First-principles data

Within ωB97M-V without VV10//ωB97X-D3(BJ), gaseous Mo(CO)5(SMe2) (name: pentacarbonyl(dimethyl sulfide)molybdenum) (remark: not checked against measurements) is found to have a rotationally averaged electronic polarisability in the static limit of 25.5 Å^3.
The reaction O-H* + WF6 → O-WF5* + HF (first ligand exchange) on hydroxylated m-ZrO2(001) surface with 7.5 nm⁻² of bridging OH (1.07 nm² cell) was studied in transition-state theory on rev-vdW-DF2//r2SCAN+rVV10 (remark: r2SCAN+rVV10 missed its lab check on barriers), where its log10 of the barrier-crossing rate in s⁻¹ per vacant site from the gas phase at 200 °C and 1 Torr equals 2.7, its log10 of the barrier-crossing rate in s⁻¹ per vacant site from the gas phase at 300 °C and 1 Torr equals 2.2, its log10 of the barrier-crossing rate in s⁻¹ per vacant site from the gas phase at 400 °C and 1 Torr equals 1.9, its log_10 k(100 °C) for barrier crossing by the adsorbed reactant (k in s⁻¹) equals 2.0, its log_10 k(200 °C) for barrier crossing by the adsorbed reactant (k in s⁻¹) equals 4.2 and its log_10 k(300 °C) for barrier crossing by the adsorbed reactant (k in s⁻¹) equals 5.6.
interstitial Ni in amorphous La2Hf2O7 (charge +1, mean over cells' lowest sites) was studied in r²SCAN (remark: this method missed its lab check; a learned potential made the glass), where its first-neighbour distance of the Ni atom equals 1.91 angstrom.
a shorted capacitor of wurtzite AlN (0001) between Pt(111) electrodes (8 cation planes thick, fcc Pt strained to fit the film, single domain, with 1/3 F added for each outermost cation at its top interface, polarized away from the top interface) was studied in r2SCAN+rVV10 (remark: not checked against measurements; an interface reacted; an electrode reconstructed in the reference capacitor; includes any change in the interface's reconstruction), where its energy change from the stoichiometric interface (relative to F2 at 0 K, uncorrected) equals -1.53 eV per F added.
Within optB86b-vdW, parallel-stacked bilayer GaSe in the AbbA BccB configuration (under a vertical pressure of 2 GPa, sites lettered from the bottom, anions in capitals) (remark: not checked against measurements; sensitive to the choice of valence shells) is found to have a van der Waals gap (distance between facing atomic planes) of 2.920 angstrom.
the gas-phase reaction SiBr3NH2 + NH3 → SiBr2(NH2)2 + HBr was studied in ωB97X-D3(BJ), where its ΔS‡ (298 K, 1 bar, singlet path, vs. separated reactants) equals -166.2 J/(mol K) and its zero-point vibrational energy contribution to the enthalpy of activation from separated reactants along the singlet path equals 11.4 kJ mol⁻¹.
chlorine substituting for oxygen in amorphous gallium zinc oxide with Ga:Zn = 1:5 was studied in HSE06 (relaxed in HSE06) (remark: a learned potential made the glass; not checked against measurements), where its width (standard deviation) of the distribution over sites of V_O filling energies (from half a molecule of Cl2, charge going from +2 to +1, E_F = E_CBM) equals 0.72 eV.
Within r2SCAN on HSE06 geometries, the magnesium–silicon complex (Mg_Ga–Si_Ga) in β-Ga2O3 (space group C2/m, no. 12) (charge +1, spin 1/2, on the Ga site with 4 O at a mean 1.84 Å and the Ga site with 6 O at a mean 2.00 Å, about C1 symmetry) is found to have a total gallium spin population of -0.02 electrons, a total magnesium spin population of 0.00 electrons, a total oxygen spin population of 1.02 electrons and a total silicon spin population of 0.00 electrons.
Within ωB97X-D3(BJ), the proton-transfer transition state of the gas-phase ligand exchange In(CH3)3 + (CH3)3CNH2 → In((CH3)3CNH)(CH3)2 + CH4 (singlet path) is found to have a d(H–C) of the forming bond of 1.43 angstrom and a forming-bond H-C Mayer BO of 0.51.
the dissociation of adsorbed SiH2Cl2 into adsorbed SiH2Cl and Cl on the Br-covered, Si-terminated TaSi2(10-12) surface (7.9 Br nm⁻²) (1.53 nm² cell) was studied in harmonic transition-state theory on rev-vdW-DF2 (remark: this method missed its lab check on clean surfaces' barriers; the surface itself rearranges; the layer rearranges into a lower form than its reference; the layer rearranges into a higher form than its reference, and a lower one may exist; an adsorbed state may be short-lived; the layer has a lower arrangement that the search missed; may include a further rebuilding of the surface; only an estimate, as no saddle converged), where its log10 of the reverse rate coefficient in s⁻¹ per surface site at 300 °C, for unit coverages of the reacting species equals 0.3.
Sc-doped polar orthorhombic Hf0.5Zr0.5O2 (Pca2₁) with Sc on 12.5% of cation sites and charge-compensating vacancies on 3.12% of O sites ((111) film at +2% biaxial strain, one quasi-random Hf14Zr14Sc4O62 cell, uniform polarization reversal with the polar and spacer layers swapping roles) was studied in r²SCAN (remark: the same calculation in r2SCAN+rVV10 missed its lab check; the polar phase is strongly distorted; real films switch at far lower fields), where its intrinsic coercive field from the maximum slope of the switching path, forward equals 4.0 MV/cm and its intrinsic coercive field for backward switching, from the steepest slope of the energy path equals 3.5 MV/cm.
Within r2SCAN+rVV10 on r2SCAN geometries, an extra Rh atom in amorphous Al2SiO5 (charge 0, mean over cells) (remark: not checked against measurements; a learned potential made the glass) is found to have a migration barrier over 10 Å from the lowest-energy site of 1.96 eV.